First-principles data

Compound & Space group & Case & Method & Remark & Result \\
\hline
α-cristobalite SiO$_{2}$(101) surface with 4.9 single silanol groups per nm² & - & band of the antisymmetric C-H stretch of CH3 bonded to C (the higher in wavenumber of 2 such; one mode per cell) at the reacting site after the step O-MoCl4* + BEt3 → O-MoEtCl3* + BEt2Cl (earlier: MoCl5 binds at O-H and loses Cl as HCl), A$_{cell}$ = 1.6 nm² & rev-vdW-DF2 & the product may have lower forms & mean length of the stretching bonds 1.103 Å \\
reaction MoI$_{2}$* + H* → MoI* + HI* on the Mo(111) surface & - & - & optB88-vdW//rev-vdW-DF2 & the same calculation in rev-vdW-DF2 missed its lab check & activation barrier from the separately adsorbed reactants 2.52 eV \\
amorphous oxide with a metal composition of In:Ga:Zn = 3:1:2 & - & O atom (bonded to 3 In and 1 Ga; 2.87 Å from the defect) at interstitial H (charge -1; as a hydroxyl; nearest metals Ga at 2.4 Å, Ga at 2.5 Å, In at 2.6 Å, In at 2.7 Å and Zn at 3.2 Å) & HSE06 on r2SCAN geometries & such values missed their lab check; a learned potential made the glass; it may ionize in a larger cell; metals trap two of the electrons, and in HSE06 such forms are almost never as stable as charge +1 & quadrupole coupling C_Q of ¹⁷O -1.15 MHz \\
conversion of HOCl and Si(OH)$_{2}$(SiH$_{3}$)$_{2}$ to HCl and Si(OH)$_{2}$(SiH$_{3}$)(OSiH$_{3}$) in an aqueous medium & - & 1 M in pure H2O, no dissociation, no explicit solvent waters & ωB97M-V/SMD//B3LYP-D4 & checked against only a few measurements & Gibbs energy of reaction at 25 °C -461.3 kJ/mol; electronic energy of reaction -466.3 kJ/mol \\
amorphous In-Zn oxide (In:Zn = 2:1) & - & O atom (bonded to 3 In and 1 Zn at 2.10 to 2.19 Å), defect-free, quenched sample 3 & r2SCAN with semicore states & such values missed their lab check; a learned potential made the glass & quadrupole coupling C_Q of ¹⁷O 3.36 MHz \\
CH$_{3}$CHCH$_{2}$N(CH$_{3}$)CH$_{3}$(ads) → CH$_{3}$CHCH$_{2}$(ads) + N(CH$_{3}$)$_{2}$(ads) on Ni$_{2}$Al$_{3}$(10$\bar{1}$1) with Al termination & - & - & harmonic transition-state theory on r2SCAN+rVV10//rev-vdW-DF2 & the same calculation in rev-vdW-DF2 missed its lab check on barriers & log10 of the forward rate constant in s⁻¹ (200 °C) 2.1; log10 of the forward rate constant in s⁻¹ (300 °C) 4.4; log10 of the forward rate constant in s⁻¹ (400 °C) 6.0; log10 of the backward rate constant in s⁻¹ (300 °C, per site at unit coverages) -5.2 \\
the gas-phase silylation In(CH3)3 + Si2Cl6 → In(SiCl3)(CH3)2 + SiCl3CH3 & - & - & ωB97M-V//ωB97X-D3(BJ) & not checked against measurements; a lower saddle may exist & transition-state enthalpy at 298 K (relative to the separated reactants, singlet path, step 1 of 2) 83.4 kJ/mol \\
amorphous In2O3 & - & In atom (bonded to 4 O; 2.02 Å from the defect) at an O vacancy (charge 0; the missing O was bonded to 3 In; nearest metals In at 1.9 Å, In at 2.0 Å, In at 2.3 Å, In at 2.5 Å and In at 3.4 Å) & LAK on r2SCAN geometries & such values missed their lab check, which had only other elements; a learned potential made the glass; it may ionize in a larger cell; includes a lasting rearrangement of the glass & quadrupole coupling C_Q of ¹¹⁵In -178 MHz \\
gallium arsenide & F$\bar{4}$3m, #216 & interstitial F at the Ga-core 90° Lomer dislocation, Burgers vector 1/2⟨110⟩, line along ⟨110⟩, glide plane (001), core structure: 5/7 ring, one defect per 16.0 Å of line & HSE06 on r2SCAN geometries & the same calculation in r2SCAN missed its lab check in Si; includes the potential of a charged line, which depends on the cell; the crystal between the cell's cores is strongly sheared & binding energy to the dislocation (positive if they attract, Fermi level 47% of the way up the gap, charge +1 at the core and -1 in the bulk) 1.96 eV \\
Si(100)-(2×1), with one H on each dimer atom & - & etch step H2O2(g) → H2O (near the surface, with no covalent bond to it) + O (on the site's neighbour Si and a further Si), with the surface's Si-Si and P-Si parted (the first reaction of H2O2 near the Si-Si back bond of (*Si)2(*SiH)SiH; doped with P; P in place of a subsurface Si, two bonds from the site), 1.18 nm² cell & RPBE//r2SCAN+rVV10 & not checked against measurements; a state is metallic, and so sensitive to the k-mesh & adsorption energy before reaction (negative if bound) 0.14 eV \\
bare (0001)-oriented Co & - & band of the in-plane vibration of H bonded to three Co (2 modes per cell) at the reacting site after the step aniline → NHPh* + H* (aniline dissociates at a bond to H), A$_{cell}$ = 0.8 nm² & r2SCAN+rVV10 & such values missed their lab check in r2SCAN+rVV10; the product may have lower forms & harmonic wavenumber (intensity-weighted mean) 856 cm-1; harmonic wavenumber with D in place of H 607 cm-1 \\
the gas-phase dissociative electron attachment e⁻ + Ti(SiH3)(NMe2)3 → Ti(NMe2)3⁻ + SiH3 & - & - & r2SCAN-D4//ωB97X-D3(BJ) & not checked against measurements; a ground state's spin is unsure & thermochemical threshold energy at 0 K 2.45 eV \\